Relaxed structures from a DFT study of interstitial O near the interface of amorphous Al2O3 on amorphous InGaZn4O7

They can include metastable forms and reference structures, such as a clean host or a free molecule. Learned potentials proposed many of the starting structures, and made any amorphous part.

A periodic cell (Al52Ga11In11O156Zn44, charge -1, net moment 1 μB), relaxed in r2SCAN:
274
Lattice="11 0 0 0 11 0 0 0 25.5228" pbc="T T T"
Al 3.619 1.361 0.023
Zn 3.554 4.41 0.059
Zn 0.546 1.349 0.183
O 5.506 3.914 0.176
O 8.549 7.753 0.161
Al 10.672 4.589 0.355
Zn 2.219 6.988 0.385
Zn 5.069 8.64 0.37
Ga 6.634 0.502 0.532
Zn 10.492 7.91 0.476
O 7.001 9.736 0.565
In 7.538 5.815 0.676
O 3.189 8.865 0.78
Zn 8.59 2.317 1.429
O 2.956 5.617 1.437
O 5.958 7.211 1.422
O 3.935 1.873 1.681
O 10.404 1.57 1.798
O 6.842 1.383 2.124
O 7.723 3.975 2.062
O 10.828 4.474 2.14
O 0.84 7.609 2.111
In 7.714 8.446 2.111
In 5.66 3.206 2.288
Zn 4.421 6.531 2.398
O 8.591 6.568 2.521
Zn 1.326 5.697 2.59
Zn 2.33 8.918 2.596
Zn 10.67 10.895 2.731
O 9.521 9.354 2.893
Ga 3.018 0.981 3.033
O 1.636 10.696 3.003
Zn 0.294 2.772 3.17
O 4.784 4.866 3.308
In 8.888 4.812 3.638
Zn 10.45 7.705 3.569
O 3.742 7.945 3.602
O 6.928 9.679 3.564
O 4.353 0.016 3.824
O 2.135 2.455 3.768
Zn 6.263 0.7 3.887
Zn 5.248 9.019 4.322
O 5.478 2.555 4.391
O 1.915 5.479 4.452
Ga 8.603 10.059 4.542
O 10.249 0.184 4.729
O 10.135 3.341 4.689
In 3.373 3.839 4.748
Zn 5.714 5.706 4.781
O 0.831 8.399 4.896
O 9.9 6.285 4.951
Zn 2.513 7.335 5.035
Zn 0.995 10.338 5.089
O 7.664 0.49 5.329
O 7.53 5.005 5.295
O 6.329 7.392 5.355
Zn 4.217 0.478 5.729
In 0.312 4.821 5.717
O 8.856 8.64 5.669
Zn 9.386 1.59 5.902
Ga 8.07 6.856 5.875
O 4.645 4.703 6.121
O 5.174 9.803 6.118
O 2.361 0.164 6.179
In 6.398 3.277 6.253
O 1.749 3.473 6.532
In 10.617 7.984 6.66
O 3.174 7.812 6.772
Zn 5.179 8.103 6.936
Zn 6.649 10.896 6.913
O 5.311 1.491 6.996
Zn 1.449 1.569 7.051
O 8.162 2.475 7.172
O 0.46 6.138 7.368
Zn 2.694 9.618 7.503
O 10.629 1.394 7.586
O 8.831 6.996 7.641
O 0.733 9.372 7.645
Zn 4.739 5.244 8.055
Zn 2.17 6.831 8.11
O 6.181 4.012 8.299
Ga 1.92 3.815 8.395
O 5.75 7.043 8.351
Zn 4.25 1.216 8.588
Zn 9.701 2.844 8.567
O 6.84 10.023 8.58
O 2.972 5.192 8.75
Zn 10.914 10.774 8.671
O 2.535 2.111 8.836
Zn 7.034 2.351 8.845
Zn 10.061 5.713 8.892
O 3.809 10.329 8.938
In 7.934 8.369 9.031
O 0.345 3.931 9.33
O 8.708 4.407 9.437
Zn 6.924 5.371 9.609
O 9.433 9.888 9.677
O 2.609 7.697 9.804
O 5.681 1.419 9.959
Zn 4.735 7.433 9.98
O 8.607 1.932 10.098
Zn 5.661 10.296 10.186
O 10.689 6.903 10.283
O 1.101 10.96 10.253
O 5.024 5.594 10.375
O 7.626 6.999 10.504
Ga 8.531 0.201 10.726
In 2.787 9.674 10.715
In 2.133 1.694 10.927
Ga 1.324 7.138 11.018
Ga 8.543 3.544 11.198
Zn 0.435 4.414 11.283
O 4.708 8.832 11.265
Zn 10.703 9.71 11.276
Ga 5.438 2.47 11.434
O 3.708 3.09 11.547
O 6.727 3.824 11.474
Zn 3.627 5.013 11.546
O 7.119 10.386 11.478
Zn 9.15 6.9 11.659
O 3.467 0.325 11.837
O 9.661 4.876 11.893
O 1.252 8.725 11.957
O 9.775 0.218 12.105
O 0.689 2.637 12.09
O 1.824 5.686 12.087
O 4.936 5.942 12.677
O 9.496 8.562 12.657
Zn 6.671 5.251 12.895
Ga 10.255 1.736 12.974
O 8.587 2.545 12.955
Zn 4.869 7.844 12.969
Zn 7.856 9.551 13.045
O 5.652 1.621 13.174
Al 4.107 0.57 13.436
O 8.136 6.215 13.707
Zn 0.144 8.575 13.661
Zn 9.797 5.292 13.818
O 3.066 7.578 13.885
Zn 1.545 2.782 14.13
Zn 4.384 3.252 14.12
Al 2.122 6.086 14.082
O 6.45 8.357 14.123
Ga 7.196 2.328 14.15
O 3.163 1.701 14.296
O 2.807 4.435 14.291
O 0.352 6.711 14.286
O 4.301 10.025 14.341
O 0.2 1.276 14.412
O 6.312 3.978 14.426
O 10.791 3.883 14.477
O 7.302 10.68 14.625
O 1.319 9.677 14.79
Al 2.936 8.961 14.939
Al 7.649 7.321 15.004
Al 5.866 9.79 15.246
Al 0.437 0.025 15.541
O 7.883 1.888 15.835
O 9.081 7.861 15.903
Al 8.206 0.183 16.023
O 9.795 10.444 15.99
Al 5.982 4.772 16.079
O 4.428 5.674 16.059
O 1.942 6.039 16.071
Al 0.301 6.737 16.099
O 4.631 3.231 16.196
Al 10.874 3.847 16.189
Al 3.057 4.401 16.196
O 1.582 3.268 16.339
O 6.881 6.385 16.263
O 5.389 0.181 16.569
O 3.25 8.474 16.594
O 10.202 5.484 16.692
O 6.37 8.905 16.71
O 7.463 4.182 17.034
Al 9.807 8.989 16.995
O 0.991 0.535 17.052
Al 4.892 1.781 17.145
O 0.415 8.241 17.071
O 9.927 2.919 17.28
Al 3.53 6.483 17.414
Al 8.03 2.567 17.548
Al 1.675 1.995 17.569
Al 8.609 5.41 17.576
Al 6.45 7.464 17.805
Al 2.001 8.696 17.828
O 7.787 10.969 17.757
O 3.341 1.538 17.985
O 3.135 4.722 17.989
Al 6.116 10.24 17.984
O 6.224 2.339 18.236
O 5.044 6.586 18.461
O 7.806 6.617 18.612
O 2.456 7.227 18.634
O 9.55 9.432 18.701
O 2.252 10.054 18.879
O 1.142 2.918 18.984
O 8.843 1.893 19.095
Al 10.241 3.086 19.127
O 9.197 4.582 19.138
O 6.029 8.83 19.103
O 5.128 0.137 19.342
Al 8.977 0.132 19.254
Al 3.369 0.353 19.294
Al 2.541 4.181 19.53
Al 5.775 3.097 19.741
O 3.978 3.093 20.145
O 6.47 4.694 20.078
O 1.148 5.311 20.066
Al 5.204 5.932 20.087
Al 10.042 8.496 20.094
Al 8.197 5.631 20.178
O 0.764 8.418 20.197
O 10.71 0.265 20.295
Al 2.043 6.973 20.337
O 9.383 6.982 20.501
Al 1.21 10.154 20.454
Al 5.067 8.642 20.577
O 7.793 10.812 20.576
O 3.584 5.576 20.654
O 2.481 0.423 20.833
Al 6.14 0.338 20.871
O 10.535 3.05 20.97
O 3.337 8.336 20.993
O 5.952 2.064 21.171
O 5.868 7.153 21.205
Al 0.563 4.399 21.429
Al 10.757 1.449 21.69
O 9.542 9.193 21.664
O 5.318 9.987 21.67
Al 4.313 2.618 21.871
O 2.172 3.791 22.048
O 8.357 5.563 22.049
O 1.839 6.647 22.148
Al 9.037 7.305 22.212
Al 8.429 10.491 22.246
O 0.965 10.081 22.405
O 9.248 1.142 22.547
Al 3.285 5.338 22.518
Al 2.364 0.33 22.62
O 3.986 1.151 22.804
O 4.72 4.084 22.828
Al 2.986 8.07 22.76
O 6.853 0.316 23.012
O 1.08 1.633 22.951
O 10.777 4.839 22.973
O 7.634 7.961 23.005
Al 5.98 7.222 23.09
O 4.217 6.824 23.177
O 10.439 7.502 23.3
O 7.548 3.382 23.409
Al 8.949 4.59 23.356
Al 10.626 9.313 23.403
Al 5.083 10.56 23.397
O 3.274 9.844 23.496
Al 7.901 1.664 23.567
Al 0.82 6.366 23.672
Al 1.647 3.285 23.775
O 8.979 9.956 23.914
Al 6.039 4.227 24.014
O 2.274 5.104 24.099
O 5.751 8.865 24.096
O 6.544 5.887 24.213
O 1.938 7.874 24.231
Al 7.702 8.9 24.56
O 3.029 2.759 24.751
Al 2.115 9.579 25.005
O 5.046 0.409 25.094
O 0.397 3.18 25.104
O 9.063 4.733 25.137
O 0.296 9.537 25.121
O 8.007 1.477 25.29
O 0.332 6.158 25.44
O 2.167 0.341 25.458

A periodic cell (Al52Ga11In11O156Zn44, charge -1, net moment 1 μB), relaxed in r2SCAN:
274
Lattice="11 0 0 0 11 0 0 0 25.5228" pbc="T T T"
Al 3.618 1.364 0.037
Zn 3.554 4.403 0.047
Zn 0.549 1.337 0.201
O 5.505 3.89 0.18
O 8.558 7.758 0.175
Al 10.672 4.582 0.351
Zn 2.236 6.979 0.39
Zn 5.081 8.639 0.374
Ga 6.644 0.504 0.512
Zn 10.51 7.907 0.458
O 7.004 9.734 0.574
In 7.554 5.818 0.677
O 3.204 8.852 0.794
Zn 8.615 2.301 1.436
O 2.98 5.603 1.443
O 5.995 7.203 1.429
O 3.943 1.871 1.699
O 10.42 1.549 1.83
O 6.869 1.361 2.122
O 7.75 3.974 2.07
O 10.841 4.465 2.14
O 0.865 7.596 2.096
In 7.739 8.45 2.116
In 5.688 3.188 2.281
Zn 4.455 6.511 2.389
Zn 1.343 5.693 2.587
O 8.665 6.586 2.559
Zn 2.356 8.894 2.638
Zn 10.726 10.882 2.796
O 9.536 9.355 2.938
Ga 3.038 0.942 3.044
O 1.667 10.674 3
Zn 0.326 2.765 3.165
O 4.853 4.867 3.326
Zn 10.472 7.676 3.54
In 8.934 4.806 3.644
O 3.783 7.899 3.619
O 6.942 9.585 3.64
O 2.153 2.424 3.793
O 4.396 10.973 3.801
Zn 6.3 0.616 3.85
O 5.486 2.502 4.38
O 1.943 5.446 4.444
Zn 5.263 8.935 4.433
Ga 8.636 10.011 4.59
O 10.19 3.343 4.702
In 3.414 3.824 4.685
O 10.271 0.153 4.781
Zn 5.729 5.733 4.838
O 0.905 8.345 4.848
O 9.95 6.272 5.019
Zn 2.591 7.285 5.071
O 7.555 4.998 5.279
Zn 0.973 10.282 5.27
O 7.663 0.432 5.351
O 6.348 7.376 5.543
Zn 4.294 0.515 5.681
In 0.373 4.796 5.748
O 8.92 8.614 5.752
Zn 9.435 1.565 5.914
Ga 8.116 6.845 5.904
O 2.445 0.217 6.141
O 4.652 4.639 6.097
In 6.449 3.216 6.188
O 5.064 9.751 6.183
O 1.852 3.553 6.625
In 10.725 7.913 6.616
O 3.271 7.706 6.814
Zn 6.636 10.802 6.911
O 5.382 1.448 7.021
Zn 1.544 1.622 7
O 8.21 2.458 7.143
Zn 5.372 8.163 7.245
O 0.576 6.135 7.413
O 0.772 9.505 7.385
Zn 2.841 9.578 7.38
O 10.723 1.476 7.566
O 8.78 6.892 7.707
Zn 4.702 5.108 7.978
O 6.261 4.02 8.214
Zn 2.355 6.75 8.187
O 6.747 9.589 8.4
Zn 9.74 2.862 8.543
Ga 1.998 3.778 8.502
O 5.63 6.745 8.497
Zn 4.254 1.139 8.587
Zn 0.099 10.836 8.612
O 2.551 2.048 8.844
Zn 7.031 2.345 8.801
Zn 7.31 5.592 8.884
Zn 10.249 5.701 8.946
O 3.866 10.242 8.893
O 3.114 5.093 9.072
In 8.33 8.489 9.149
O 0.412 3.988 9.379
O 8.803 4.445 9.357
O 9.549 10.106 9.602
O 2.339 7.685 9.808
O 5.736 1.353 9.899
O 8.616 2.023 10.065
Zn 5.695 10.188 10.1
O 1.173 10.905 10.242
O 10.439 7.114 10.251
O 7.545 7.041 10.396
Zn 5.521 7.252 10.364
Ga 8.604 0.327 10.733
In 2.877 9.522 10.674
In 2.152 1.637 10.981
Ga 1.089 7.216 11.045
Ga 8.444 3.633 11.152
Zn 3.464 5.055 11.16
O 3.7 3.135 11.346
O 4.8 8.785 11.272
Zn 10.792 9.858 11.347
O 7.251 10.286 11.267
Ga 5.407 2.425 11.363
O 6.622 3.843 11.36
Zn 0.408 4.376 11.354
O 3.554 0.246 11.674
Zn 8.962 6.921 11.743
O 4.94 6.061 11.791
O 9.618 4.904 11.851
O 1.716 5.731 12.034
O 1.24 8.755 12.036
O 9.775 0.299 12.146
O 0.666 2.613 12.076
O 9.47 8.637 12.588
Zn 6.388 5.174 12.824
O 8.491 2.55 12.901
O 5.619 1.507 13.039
Ga 10.196 1.853 13.033
Zn 7.856 9.674 13.007
Zn 4.893 7.673 13.057
Al 4.085 0.508 13.303
O 8.073 6.261 13.576
Zn 0.032 8.576 13.708
Zn 9.71 5.318 13.805
O 3.044 1.696 13.936
O 3.082 7.548 13.873
Al 2.084 6.088 13.993
O 6.507 8.618 14.033
Ga 7.148 2.121 14.135
Zn 1.5 2.815 14.135
Zn 4.328 3.171 14.098
O 2.794 4.471 14.24
O 0.333 6.694 14.279
O 4.237 10.061 14.343
O 0.164 1.305 14.425
O 6.248 3.771 14.367
O 10.669 3.862 14.423
O 5.79 6.24 14.381
O 7.263 10.921 14.587
O 1.276 9.662 14.79
Al 7.497 7.372 14.902
Al 2.904 8.952 14.917
Al 5.835 9.913 15.216
Al 0.429 0.042 15.531
O 9.007 8.017 15.702
Al 6.148 5.02 15.787
O 7.934 1.942 15.856
Al 8.214 0.249 16.05
O 9.789 10.505 16.015
O 4.292 3.061 16.07
Al 10.78 3.873 16.148
O 1.974 6.042 16.061
Al 0.335 6.715 16.093
Al 3.021 4.38 16.168
O 4.494 5.603 16.163
O 1.492 3.31 16.296
O 7.118 6.504 16.421
O 5.35 0.246 16.545
O 10.136 5.536 16.638
O 3.196 8.457 16.578
O 6.24 8.939 16.674
O 7.444 4.245 16.884
Al 9.751 8.989 16.926
O 1.033 0.552 17.018
O 0.361 8.227 17.046
Al 4.813 1.826 17.14
O 9.913 2.936 17.273
Al 3.497 6.494 17.432
Al 1.639 2.041 17.548
Al 8.005 2.675 17.515
Al 8.476 5.547 17.509
O 7.738 10.939 17.744
Al 1.95 8.701 17.814
Al 6.437 7.551 17.862
O 3.288 1.574 18.029
O 3.114 4.728 17.974
Al 6.054 10.281 17.951
O 6.17 2.433 18.177
O 5.005 6.668 18.48
O 2.401 7.232 18.627
O 7.762 6.687 18.726
O 9.518 9.414 18.664
O 2.219 10.052 18.871
O 1.103 2.953 18.969
O 8.797 1.899 19.052
Al 10.192 3.115 19.099
O 9.102 4.586 19.061
O 6.018 8.897 19.11
Al 8.938 0.133 19.22
O 5.091 0.18 19.314
Al 3.322 0.362 19.289
Al 2.517 4.191 19.524
Al 5.738 3.126 19.719
O 6.436 4.711 20.079
O 1.132 5.324 20.067
Al 5.191 5.961 20.084
Al 10.014 8.472 20.061
O 3.949 3.115 20.153
Al 8.19 5.631 20.178
O 0.739 8.428 20.191
O 10.68 0.273 20.279
Al 2.016 6.988 20.339
Al 1.173 10.159 20.446
O 9.459 6.923 20.52
Al 5.045 8.66 20.576
O 7.773 10.83 20.564
O 3.569 5.595 20.651
O 2.45 0.421 20.83
Al 6.117 0.352 20.828
O 10.492 3.074 20.95
O 3.319 8.349 20.994
O 5.936 2.074 21.145
O 5.851 7.182 21.21
Al 0.538 4.411 21.423
O 9.498 9.172 21.633
Al 10.735 1.466 21.663
O 5.3 10.016 21.655
Al 4.309 2.622 21.864
O 2.144 3.805 22.048
O 8.327 5.567 22.051
O 1.826 6.659 22.154
Al 9.042 7.307 22.206
Al 8.417 10.496 22.227
O 0.94 10.083 22.399
O 9.238 1.145 22.535
Al 3.271 5.342 22.512
Al 2.344 0.332 22.613
O 3.969 1.158 22.796
O 4.705 4.083 22.834
Al 2.976 8.075 22.762
O 1.061 1.639 22.934
O 6.848 0.32 23.024
O 10.758 4.847 22.974
O 7.636 7.938 23.023
Al 5.973 7.222 23.091
O 4.207 6.827 23.179
O 10.433 7.513 23.314
O 7.54 3.382 23.413
Al 8.934 4.597 23.353
Al 10.622 9.32 23.408
Al 5.077 10.577 23.387
O 3.262 9.851 23.498
Al 7.902 1.664 23.564
Al 0.814 6.37 23.675
Al 1.634 3.279 23.769
O 8.973 9.956 23.899
Al 6.03 4.223 24.017
O 2.268 5.103 24.102
O 5.75 8.874 24.093
O 6.525 5.885 24.23
O 1.937 7.875 24.244
Al 7.703 8.898 24.557
O 3.011 2.752 24.759
Al 2.122 9.577 25.023
O 5.047 0.421 25.093
O 0.384 3.166 25.105
O 9.061 4.737 25.137
O 0.297 9.547 25.124
O 8.024 1.48 25.29
O 0.334 6.15 25.443
O 2.173 0.337 25.479

A periodic cell (Al52Ga11In11O156Zn44), relaxed in r2SCAN:
274
Lattice="11 0 0 0 11 0 0 0 25.5228" pbc="T T T"
Al 3.614 1.346 0.046
Zn 3.553 4.386 0.048
Zn 0.549 1.327 0.197
O 5.508 3.889 0.173
O 8.554 7.742 0.171
Al 10.675 4.574 0.352
Zn 2.237 6.963 0.383
Zn 10.508 7.898 0.45
Zn 5.081 8.63 0.387
Ga 6.64 0.493 0.514
O 6.997 9.722 0.58
In 7.554 5.808 0.672
O 3.2 8.836 0.792
Zn 8.614 2.299 1.423
O 2.983 5.593 1.442
O 6.004 7.193 1.435
O 3.945 1.87 1.702
O 10.422 1.554 1.829
O 6.869 1.363 2.117
O 7.759 3.977 2.068
O 10.847 4.465 2.144
O 0.87 7.596 2.096
In 7.748 8.446 2.12
In 5.697 3.191 2.272
Zn 4.452 6.513 2.386
Zn 1.349 5.693 2.589
O 8.687 6.593 2.567
Zn 2.361 8.893 2.632
Zn 10.726 10.889 2.785
O 9.547 9.359 2.94
O 1.674 10.675 3.036
Ga 3.049 0.95 3.054
Zn 0.334 2.767 3.168
O 4.864 4.87 3.319
Zn 10.486 7.683 3.537
In 8.953 4.81 3.638
O 3.794 7.907 3.621
O 6.958 9.598 3.636
O 2.161 2.427 3.811
O 4.403 10.98 3.819
Zn 6.31 0.627 3.852
O 5.495 2.512 4.377
O 1.957 5.46 4.449
Zn 5.274 8.955 4.418
Ga 8.653 10.025 4.587
O 10.209 3.358 4.712
In 3.432 3.836 4.674
O 10.291 0.168 4.779
Zn 5.751 5.739 4.818
O 0.927 8.372 4.855
O 9.968 6.295 5.032
Zn 2.608 7.299 5.078
Zn 1.02 10.319 5.209
O 7.683 0.452 5.34
O 7.576 5.009 5.274
O 6.364 7.383 5.522
Zn 4.304 0.512 5.701
In 0.39 4.817 5.755
O 8.931 8.64 5.768
Zn 9.453 1.584 5.9
Ga 8.135 6.866 5.891
O 4.664 4.657 6.09
O 2.449 0.23 6.176
In 6.468 3.232 6.172
O 5.111 9.765 6.183
In 10.75 7.937 6.607
O 1.862 3.582 6.654
O 3.27 7.741 6.831
Zn 6.674 10.816 6.905
O 5.408 1.463 7.024
Zn 1.56 1.654 7.021
O 8.221 2.464 7.137
Zn 5.355 8.157 7.198
O 0.606 6.159 7.43
Zn 2.807 9.601 7.416
O 0.764 9.501 7.461
O 10.738 1.501 7.575
O 8.781 6.907 7.706
Zn 4.717 5.116 7.97
O 6.288 4.045 8.2
Zn 2.372 6.798 8.228
O 6.799 9.655 8.435
Zn 9.739 2.876 8.528
Ga 2.018 3.84 8.518
O 5.651 6.766 8.462
Zn 4.264 1.174 8.566
Zn 0.065 10.864 8.629
Zn 7.028 2.354 8.781
Zn 7.352 5.631 8.818
O 2.6 2.121 8.878
O 3.866 10.291 8.904
Zn 10.3 5.718 8.958
O 3.157 5.135 9.112
In 8.387 8.523 9.125
O 8.838 4.478 9.32
O 0.451 4.011 9.435
O 9.532 10.166 9.691
O 5.72 1.4 9.914
O 2.394 7.72 9.865
O 8.604 2.056 10.061
Zn 5.734 10.247 10.071
O 10.461 7.149 10.246
O 1.185 10.997 10.239
Zn 5.555 7.295 10.3
O 7.567 7.09 10.381
In 2.86 9.613 10.675
Ga 8.569 0.396 10.822
In 2.166 1.715 10.972
Ga 8.461 3.692 11.09
Ga 1.099 7.267 11.063
Zn 3.509 5.136 11.201
O 4.803 8.841 11.207
O 6.637 3.897 11.31
Ga 5.428 2.489 11.361
Zn 0.458 4.407 11.401
Zn 10.784 10.022 11.389
O 7.189 10.395 11.374
O 3.726 3.205 11.499
Zn 8.99 6.964 11.721
O 3.533 0.32 11.76
O 9.641 4.946 11.826
O 5.04 6.132 11.815
O 1.156 8.852 11.992
O 1.755 5.782 12.059
O 9.77 0.431 12.211
O 0.73 2.654 12.169
Zn 6.495 5.271 12.748
O 9.418 8.643 12.659
O 8.447 2.656 12.874
Zn 5.016 7.848 12.882
Zn 7.821 9.654 13.048
O 5.639 1.648 13.104
Ga 10.171 2.011 13.136
Al 4.155 0.538 13.366
O 8.01 6.226 13.587
O 2.598 7.872 13.649
Zn 0.034 8.578 13.694
Zn 9.702 5.321 13.779
Zn 4.297 3.237 14.047
Ga 7.115 2.411 14.113
Al 2.078 6.068 14.054
O 3.739 6.985 14.146
O 6.457 8.385 14.093
O 3.167 1.622 14.23
Zn 1.561 2.672 14.151
O 6.184 4.067 14.328
O 2.693 4.375 14.262
O 0.244 6.65 14.25
O 4.27 9.995 14.289
O 10.511 3.757 14.397
O 0.127 1.318 14.49
O 7.197 10.716 14.6
O 1.185 9.735 14.812
Al 2.824 9.107 14.942
Al 7.612 7.305 14.957
Al 5.81 9.772 15.247
Al 0.302 0.044 15.592
O 7.796 1.916 15.782
O 9.071 7.793 15.848
Al 8.105 0.204 15.999
Al 5.933 4.77 16.045
O 1.89 6.042 16.014
O 9.672 10.414 15.972
O 4.562 3.173 16.118
Al 10.748 3.753 16.113
O 4.364 5.595 16.093
Al 0.227 6.705 16.07
Al 2.978 4.36 16.165
O 6.781 6.396 16.188
O 1.477 3.234 16.289
O 3.163 8.542 16.541
O 5.315 0.144 16.561
O 10.156 5.411 16.631
O 6.397 8.911 16.695
O 7.416 4.179 16.99
Al 9.73 8.951 16.973
O 0.858 0.53 17.11
Al 4.821 1.759 17.113
O 0.344 8.204 17.063
O 9.837 2.87 17.27
Al 3.485 6.398 17.442
Al 7.95 2.542 17.541
Al 1.594 1.986 17.57
Al 8.597 5.36 17.57
O 7.717 0.039 17.746
Al 6.407 7.441 17.769
Al 1.941 8.676 17.807
O 3.269 1.518 17.954
O 3.038 4.667 17.966
Al 6.074 10.236 17.982
O 6.148 2.35 18.197
O 5.011 6.545 18.444
O 7.777 6.593 18.55
O 2.425 7.21 18.609
O 9.469 9.43 18.671
O 2.213 10.031 18.862
O 1.077 2.916 18.974
O 8.763 1.909 19.122
Al 10.184 3.067 19.131
O 9.173 4.579 19.128
O 5.963 8.807 19.069
Al 8.93 0.143 19.247
O 5.088 0.134 19.334
Al 3.325 0.336 19.272
Al 2.491 4.156 19.537
Al 5.735 3.087 19.725
O 3.94 3.078 20.13
O 6.445 4.683 20.062
O 1.114 5.302 20.071
Al 5.18 5.921 20.085
Al 9.99 8.505 20.069
Al 8.16 5.627 20.162
O 0.716 8.402 20.161
O 10.668 0.254 20.275
Al 2.007 6.966 20.327
Al 1.173 10.139 20.434
O 9.311 6.999 20.471
O 3.557 5.561 20.638
Al 5.032 8.631 20.568
O 7.753 10.789 20.566
O 2.443 0.415 20.81
Al 6.105 0.329 20.869
O 10.502 3.036 20.973
O 3.302 8.325 20.98
O 5.924 2.058 21.154
O 5.849 7.146 21.191
Al 0.535 4.382 21.432
Al 10.735 1.431 21.682
O 9.52 9.185 21.657
O 5.293 9.97 21.666
Al 4.287 2.607 21.861
O 2.151 3.774 22.039
O 8.355 5.548 22.035
O 1.821 6.638 22.145
Al 9.019 7.296 22.199
Al 8.401 10.476 22.239
O 0.946 10.061 22.376
O 9.226 1.12 22.535
Al 3.267 5.327 22.51
Al 2.345 0.311 22.598
O 3.966 1.133 22.784
O 4.703 4.072 22.82
Al 2.964 8.06 22.754
O 1.063 1.611 22.946
O 6.83 0.31 23.007
O 10.765 4.824 22.979
O 7.62 7.941 23.007
Al 5.964 7.212 23.087
O 4.201 6.816 23.161
O 10.425 7.49 23.289
O 7.538 3.373 23.404
Al 8.938 4.58 23.351
Al 10.61 9.305 23.388
Al 5.064 10.55 23.396
O 3.252 9.835 23.497
Al 7.889 1.654 23.557
Al 0.809 6.354 23.67
Al 1.637 3.26 23.772
O 8.959 9.941 23.909
Al 6.028 4.214 24.007
O 2.268 5.083 24.094
O 5.742 8.856 24.103
O 6.529 5.876 24.213
O 1.932 7.857 24.237
Al 7.692 8.882 24.561
O 3.019 2.732 24.753
Al 2.115 9.562 25.02
O 5.041 0.403 25.094
O 0.39 3.157 25.109
O 9.062 4.723 25.136
O 0.291 9.532 25.103
O 8.013 1.469 25.282
O 0.334 6.142 25.44
O 2.17 0.316 25.505
